Calculated properties

* benzotriazole adsorbed on W(110), with half a layer of O in threefold hollows (2×1), coverage 0.88 × 10¹⁴ cm⁻², molecular state: rev-vdW-DF2 shortest bond from adsorbate N to surface W 2.09 angstrom